First-principles data

β-Si3N4(0001) with 6.0 NH2 and 6.0 NH per nm², reaction N-H* + GeMe4 → N-GeMe3* + CH4 (first ligand exchange), 1.50 nm² cell
functional: r²SCAN+rVV10
remark: this method missed its lab check on barriers
activation barrier (from the adsorbed state): 2.47 eV
transition-state energy (relative to the separated reactants): 2.02 eV
reverse barrier (from the adsorbed products): 2.76 eV
overall barrier (largest rise from any state to a later one, desorption included): 2.47 eV

monoclinic ZrO₂ in P2₁/c, nitrogen at the oxygen position complexed with yttrium at the zirconium position, charge +3, spin 1/2, on the O site with 3 Zr at a mean 2.09 Å, about C1 symmetry, nucleus: Zr with 7 O at 2.02 to 2.31 Å and 1 N at 2.62 Å, 2.62 Å from the atom with the most spin
functional: hybrid DFT (HSE06)
remark: the isotropic part is numerically unsure by about 3 MHz; the isotropic part lacks core polarization
isotropic ⁹¹Zr hyperfine coupling a: -9.90 MHz

Hf-substituted Zn₂SnO₄ (P₄₁₂₂) (3.12% Zn-site substitution, [Hf] = 7.7×10²⁰ cm⁻³), neutral periodic dopants (6 O neighbours), undoped r2SCAN lattice
functional: DFT (r2SCAN)
remark: the same calculation in HSE06 missed its lab check
change from spin-orbit coupling in the optical effective mass (undoped host with as many electrons in rigid bands): 0.0 %

saturated AlN(101̄0) with one Al–NH₂ bond per topmost Al and one N–H bond per topmost N, band of the symmetric N-H stretch of hydrogen-bonded NH2 bonded to Al (2 modes per cell) at the reacting site after the step N-H* + N-Hf(NH2)3* → (N)2Hf(NH2)2* + NH3 (earlier: HfCl4 binds at N-H and loses Cl as HCl, then NH3 replaces the grafted group's Cl with NH2, releasing HCl (three times)), 0.9 nm² supercell
functional: rev-vdW-DF2
remark: not checked against measurements; the product may have lower forms
infrared intensity (per cell, field normal to the surface): 16 km/mol

hydroxylated monoclinic HfO2(-111), with 2.3 terminal OH and 2.3 bridging OH per nm², surface O atom (bonded to Hf, and to V of the adsorbate; 0.1 Å above the adsorbate-free surface's top heavy atom) beside the adsorbed product of the step O-H* + VOCl3 → O-VOCl2* + HCl, coverage 0.76 per nm²
functional: HSE06 ΔSCF on r²SCAN+rVV10 geometries
remark: its lab check passed, but had no case like this; the product may have lower forms
core-level O 1s binding energy (from the vacuum level of the adsorbate-free surface, calibrated to one measured line): 535.94 eV
core-level O 1s binding-energy shift (relative to the substrate's own line): 0.75 eV

C dangling bond (backed by three C, a C on a Si site of the top layer) with added S near the interface of SiO2 on the polar faces of 4H-SiC (model 4), 1.1 Å inside 4H-SiC from interface 1, SiO₂/4H-SiC on the (0001) Si face
functional: DFT (r2SCAN)
remark: one site in one model; the site was built around H, so may be tight; a lower structure may be missing; its depth differs with its charge; not checked against measurements
binding energy (positive if bound) relative to a free S atom (charge 0 before and after): 2.17 eV
binding energy (positive if bound) relative to a free S atom (charge -1 before and after): 3.31 eV
binding energy (positive if bound) relative to a free S atom (Fermi level at the VBM of 4H-SiC): 1.12 eV
binding energy (positive if bound) relative to a free S atom (Fermi level at mid-gap of 4H-SiC): 2.17 eV
binding energy (positive if bound) relative to a free S atom (Fermi level at the CBM of 4H-SiC): 3.04 eV

SiH3SiH2 adsorbed on Ni/Si-terminated NiSi(111) precovered with 2.6 PF3 per nm², 1.16 nm² cell
functional: rev-vdW-DF2
net Bader charge on the adsorbate: 0.10 e
work function change on adsorption: -0.09 eV
highest harmonic wavenumber of the adsorbate: 2194 cm-1

hexagonal wurtzite Al₀.₆₇Sc₀.₃₃N with 2.08% anion-site As doping, zero stress, one Al₃₂Sc₁₆N₄₇As SQS supercell, coherent switching path through the planar layered-hexagonal structure
functional: r²SCAN+rVV10
volume per cation site (at the transition state): 22.28 Å³
c/a ratio (at the transition state): 1.268
computed band gap (at the transition state): 1.48 eV

SiH₂Cl–Cl bond-breaking step SiH₂Cl₂* → SiH₂Cl* + Cl* on Si-terminated NiSi₂(111) with 1.7 PF₃ nm⁻² preadsorbed, 1.15 nm² surface supercell
functional: r²SCAN+rVV10//rev-vdW-DF2
remark: the same calculation in rev-vdW-DF2 missed its lab check on clean surfaces' barriers; any barrier to entering the layer is left out; only an estimate, as no saddle converged
energy of the transition state relative to the gas-phase reactant: 0.22 eV

elementary step cyclo[CH(SiCl₃)CHCHCHCH]* → cyclo[CH(SiCl₂)CHCHCHCH]* + Cl* on ZrSi₂(021) with Si termination (lattice setting c < a < b)
functional: r²SCAN+rVV10//rev-vdW-DF2
remark: the same calculation in rev-vdW-DF2 missed its lab check; DFT didn't follow the whole path
activation barrier from the adsorbed reactant: 1.40 eV
energy of the transition state relative to the gas-phase reactant: -0.28 eV

amorphous 2:1:3 indium-gallium-zinc oxide, O atom (bonded to 2 In and 2 Zn; 3.60 Å from the defect) at an O vacancy (charge +2; the missing O was bonded to 3 In and 1 Zn; nearest metals Zn at 2.1 Å, In at 2.2 Å, In at 2.4 Å, In at 2.6 Å and In at 3.5 Å)
functional: DFT (r2SCAN)
remark: such values missed their lab check; a learned potential made the glass; includes a lasting rearrangement of the glass; the sign means little, as η is near 1
quadrupole coupling C_Q of ¹⁷O: -2.67 MHz
field-gradient asymmetry η: 0.94

HfZrO₄ in Pc, carbon at the oxygen position complexed with silicon at the hafnium position, polar orthorhombic phase, Hf and Zr in alternate (001) planes, charge +1, spin 1/2, on the O site with 2 Hf and 1 Zr at a mean 2.11 Å, about C1 symmetry, nucleus: Zr with 7 O at 2.09 to 2.26 Å, 3.12 Å from the atom with the most spin
functional: PBEsol on HSE06 geometries
remark: the isotropic part lacks core polarization
axial ⁹¹Zr hyperfine coupling b (A∥ = a + 2b): -2.08 MHz

solid Cr(C9H12O3)(CO)3 (C9H12O3 has SMILES COc1cc(OC)cc(OC)c1), molecular solid, R3c, 2 f.u. per primitive cell
functional: rev-vdW-DF2
remark: this method missed its lab check on differences between like compounds; this functional's sublimation energies depend on the pseudopotentials
static sublimation energy (no vibrations): 135.4 kJ/mol
sublimation enthalpy at 298 K: 128.5 kJ/mol
energy to separate the crystal into unrelaxed molecules: 145.6 kJ/mol
energy change of a free molecule on relaxing from its shape in the crystal: -10.3 kJ/mol

α-cristobalite SiO₂(101) slab with 4.9 single Si–OH groups per square nanometer of surface, reaction O-H* + Sn(OMe)4 → O-Sn(OMe)3* + MeOH (first ligand exchange), 1.63 nm² surface cell
functional: r²SCAN+rVV10
highest occupied level of the slab (after the step, with any gaseous product gone, relative to vacuum): -6.86 eV
lowest unoccupied level of the slab (after the step, with any gaseous product gone, relative to vacuum): -2.84 eV
change in the cell's outward dipole (after the step, with any gaseous product gone, from the surface before the step): 0.35 e Å

clean Co(0001), surface Co atom (bonded to 9 Co, and to Ta of the adsorbate; 0.2 Å below the adsorbate-free surface's top heavy atom) beside the adsorbed product of the step TaCl5 → TaCl4* + Cl*, adsorbate coverage of 1.19 per nm²
functional: RPBE ΔSCF on r²SCAN+rVV10 geometries
remark: its lab check passed, but had no case like this; the product may have lower forms; about the mean of a spin-split line
core-level Co 2p3/2 binding-energy shift (relative to the substrate's own line): 0.32 eV

reaction SiH3CH3* → CH3* + SiH3* on Ni-terminated δ-Ni2Si(100) (axes b < a < c) precovered with 13.4 Si per nm², 1.05 nm² surface supercell
functional: optB88-vdW//rev-vdW-DF2
remark: the same calculation in rev-vdW-DF2 missed its lab check on clean surfaces' barriers; the surface itself rearranges; it binds differently on the clean surface; the clean surface's value is doubtful
energy of the transition state less that on the clean surface, both relative to the gas: 1.89 eV

ZnO, chromium at the zinc position, defect charge +1, spin magnetic moment 3 μ_B
functional: DFT-PBEsol
remark: the force constants are rough; sensitive to a small gap between the defect's levels
stretching force constant between Cr and O (the 2 nearest O): 12.0 eV/Å²
stretching force constant between Cr and O (the 3rd to 4th nearest O): 8.9 eV/Å²

Ga₂O₃ with an amorphous structure, O atom (bonded to 3 Ga; 3.35 Å from the defect) at interstitial H (charge +1; as a hydroxyl; nearest metals Ga at 2.4 Å, Ga at 2.5 Å, Ga at 2.5 Å, Ga at 2.6 Å and Ga at 3.0 Å)
functional: DFT (r2SCAN)
remark: such values missed their lab check; a learned potential made the glass
quadrupole coupling C_Q of ¹⁷O: 6.25 MHz
field-gradient asymmetry η: 0.17

InAl3P4 in P-43m, W on Al's site, an ordered alloy
functional: DD-RSH-CAM
distance from the W atom to its nearest neighbour, P (charge +2): 2.34 Å
displacement of the W atom from the lattice site (charge +2): 0.02 Å
distance from the W atom to its nearest neighbour, P (charge +1): 2.38 Å
displacement of the W atom from the lattice site (charge +1): 0.01 Å
distance from the W atom to its nearest neighbour, P (charge 0): 2.41 Å
displacement of the W atom from the lattice site (charge 0): 0.01 Å

amorphous Ga-Zn oxide (Ga:Zn = 1:1), Zn atom (neighbours O at 1.96, 2.01, 2.02 and 2.03 Å; nearest metal Zn at 2.80 Å; 1.61 Å from the defect) at an O vacancy (charge +2; the missing O was bonded to 2 Ga and 1 Zn; nearest metals Zn at 1.6 Å, Ga at 2.2 Å, Ga at 2.6 Å, Zn at 3.2 Å and Ga at 3.3 Å)
functional: LAK on r²SCAN geometries
remark: such values missed their lab check; a learned potential made the glass; includes a lasting rearrangement of the glass
quadrupole coupling C_Q of ⁶⁷Zn: -16.6 MHz
field-gradient asymmetry η: 0.56

amorphous Ga-Zn-O with Ga:Zn = 5:1, O atom (neighbours Ga at 1.86 Å (which has 5 O), Zn at 1.96 Å (5 O), Zn at 1.97 Å (4 O), Ga at 2.14 Å (5 O)), defect-free quenched configuration #1, spectral broadening 1 eV, measured ZnO peak used as the energy calibration standard
functional: r²SCAN with half a core hole
remark: not checked against measurements; a learned potential made the glass
peak cross-section of the O K-edge absorption (1st of 4 peaks): 1.16 Mb
peak cross-section of the O K-edge absorption (2nd of 4 peaks): 0.97 Mb
peak cross-section of the O K-edge absorption (3rd of 4 peaks): 0.92 Mb
peak cross-section of the O K-edge absorption (4th of 4 peaks): 0.88 Mb

amorphous In-Ga-Zn oxide (In:Ga:Zn = 2:1:1), O atom (bonded to 3 In; 3.89 Å from the defect) at an O vacancy with one H 3.1 Å away (charge -1; as H on metal; the missing O was bonded to 1 Ga and 2 Zn; the metals nearest to the vacant site are Zn at 1.6 Å, Ga at 1.6 Å, Zn at 2.2 Å, Zn at 2.6 Å and In at 3.3 Å)
functional: LAK on r²SCAN geometries
remark: such values missed their lab check; a learned potential made the glass; the structure isn't a minimum in HSE06; it may ionize in a larger cell; metals trap two of the electrons, and in HSE06 such forms are almost never as stable as charge +1
quadrupole coupling C_Q of ¹⁷O: 5.00 MHz

single Ge adatom on Ge(100)-(2×1), with one H on each dimer atom
functional: transition-state theory on PBEsol
remark: the same calculation in r2SCAN+rVV10 missed its lab check on barriers; the prefactor is assumed, and may be tenfold off
rate per path of hopping in the second easiest direction (25 °C): 5.5e-07 s⁻¹
rate per path of hopping in the second easiest direction (100 °C): 0.0047 s⁻¹
rate per path of hopping in the second easiest direction (250 °C): 150 s⁻¹
rate per path of hopping in the second easiest direction (400 °C): 51000 s⁻¹

gaseous SiF(OH)3, name: fluorotrihydroxysilane
functional: binary-encounter-Bethe (BEB) theory on G0W0 levels//ωB97X-D3(BJ)
remark: not checked against measurements
total electron-impact ionization cross section at 200 eV: 8.06 Å²
total electron-impact ionization cross section at 500 eV: 5.10 Å²
total electron-impact ionization cross section at 1000 eV: 3.19 Å²

amorphous In-Ga oxide (In:Ga = 1:2), Ga atom (neighbours O at 1.87, 1.92, 1.96 and 2.00 Å; H at 1.70 Å; nearest metal In at 3.05 Å; 1.7 Å from the defect) at an O vacancy with one H 2.7 Å away (charge -1; as H on metal; the missing O was bonded to 1 In and 2 Ga; the metals nearest to the vacant site are Ga at 0.8 Å, In at 2.3 Å, Ga at 2.8 Å, Ga at 3.2 Å and Ga at 3.5 Å)
functional: r²SCAN ΔSCF
remark: not checked against measurements; a learned potential made the glass; metals trap two of the electrons, and in HSE06 such forms are almost never as stable as charge +1; without the cell's charged background, about 0.2 eV higher per unit of positive charge
core-level Ga 2p binding-energy shift (relative to its element's mean in the defect-free film): -0.28 eV

elementary step RhCl₃* + Zn* ⟶ RhCl₂* + ZnCl* on Zn-precovered Rh(111) at 15.9 Zn per nm², 1.01 nm² surface supercell
functional: RPBE//rev-vdW-DF2
remark: only an estimate, as no saddle converged; a reactant or product has no intact minimum; it binds differently on the clean surface
energy of the transition state less that on the clean surface, both relative to the gas: 3.42 eV

Al(CH3)2 adsorbed on Al-terminated RuAl(100) precovered with 2.5 Me-amd per nm², 1.61 nm² cell, Me-amd: N,N'-dimethylacetamidinate
functional: rev-vdW-DF2
shortest bond from adsorbate Al to surface Al: 2.54 Å
shortest bond from adsorbate Al to surface Ru: 2.60 Å
shortest bond from adsorbate C to surface Al: 2.27 Å
longest Al-C bond length within the adsorbate: 2.14 Å
longest C-H bond length within the adsorbate: 1.11 Å

amorphous InGaZnO4, O atom (neighbours Ga at 1.90 Å (which has 4 O), Zn at 2.00 Å (4 O), Zn at 2.06 Å (3 O), Zn at 2.10 Å (4 O); 3.1 Å from the defect) at an O vacancy holding one H (charge 0; as H on metal; the missing O was bonded to 3 In and 1 Zn; nearest metals Zn at 1.8 Å, In at 1.9 Å, In at 2.3 Å, In at 2.3 Å and Ga at 3.5 Å)
functional: HSE06 on r²SCAN geometries
remark: not checked against measurements; a learned potential made the glass; it may ionize in a larger cell; this form is never the stable one in HSE06
isotropic ¹⁷O hyperfine coupling: -78.1 MHz
principal ¹⁷O hyperfine value (smallest in size): -73.1 MHz
principal ¹⁷O hyperfine value (middle in size): -73.4 MHz
principal ¹⁷O hyperfine value (largest in size): -87.8 MHz

GaN, fluorine interstitial complexed with a hydrogen interstitial, spin-polarized, total moment 0 μB at charge state +2 and 1 μB at charge state +1
functional: DFT (r2SCAN)
remark: the same atoms are lower as another defect; it has rearranged away from the named sites; one vibration describes it poorly; from an extrapolated curve; such values missed their lab check
Huang Rhys factor (charge +2, from the geometry of charge +1): 53
Huang Rhys factor (charge +1, from the geometry of charge +2): 120

amorphous In-Ga-Zn oxide (In:Ga:Zn = 4:1:1), In atom (with a share of the trapped electrons; neighbours O at 2.19, 2.22, 2.38 and 2.50 Å; nearest metal Ga at 2.70 Å; 1.72 Å from the defect) at an O vacancy holding one H (charge -1; as H on metal; the missing O was bonded to 2 In, 1 Ga and 1 Zn; nearest metals In at 1.7 Å, Ga at 1.8 Å, Zn at 2.3 Å, In at 2.5 Å and Zn at 3.8 Å)
functional: DFT (r2SCAN)
remark: a learned potential made the glass; metals trap two of the electrons, and in HSE06 such forms are almost never as stable as charge +1
gain of s electrons in the atom's sphere (relative to the same atom without the defect): 0.19

adsorbate-free Si(100) with buckled Si-Si dimers in a p(2×2) arrangement, C atom (in C5H5Mg; bonded to H, 2 C and Mg; one of 5 alike) of the adsorbed product of the step MgCp2 → Mg(C5H5)* + C5H5*, adsorbate coverage of 0.85 per nm²
functional: r²SCAN ΔSCF on r²SCAN+rVV10 geometries
remark: its lab check passed, but had no case like this; the product may have lower forms
core-level C 1s binding energy (from the vacuum level of the adsorbate-free surface, calibrated to one measured line): 289.12 eV

the reaction CH3CH(CH3)CH3* → CH3C(CH3)CH3* + H* on Al-terminated NiAl(100)
functional: harmonic transition-state theory on rev-vdW-DF2
remark: this method missed its lab check on barriers
log10 of the forward rate constant in s⁻¹ (200 °C): 0.6
log10 of the forward rate constant in s⁻¹ (300 °C): 2.6
log10 of the forward rate constant in s⁻¹ (400 °C): 4.0
log10 of the backward rate constant in s⁻¹ (300 °C, per site at unit coverages): -1.1
log10 of the reaction probability per collision from the gas (300 °C): -9.4